Computed values

Mg4Pd2Sr (space group P42/mnm), neutral Pd vacancy, 28-atom cell, from the pure elements | DFT-PBEsol | formation enthalpy 1.76 eV
(100) La4OSn2 surface (space group I4/mmm), 12.1 Å film | DFT-HSE06 | calculated band gap E_g 0.00 eV
S2SnTe2W (space group Cm) | DFT-HSE06 | DOS within ~0.2 eV of E_F 0.260 states/eV per atom
CdHg2Zn2Se5 (space group Imm2), (010) surface, 8.3 Å film | DFT-r2SCAN | E_vac − E_CBM 4.45 eV